Computed values

| Compound | Space group | System | Functional | Remark | Density of states within about 0.2 eV of the Fermi energy [states/eV per atom] | Spin polarization ratio near the Fermi energy [%] | Largest single-site spin moment (m<sub>max</sub>) [μB] |
|---|---|---|---|---|---|---|---|
| Fe<sub>3</sub>CoNi | R3m | (11-20) surface, 7.4 Å slab | r2SCAN meta-GGA | not the ground state | 0.754 | -64.84 | 3.157 |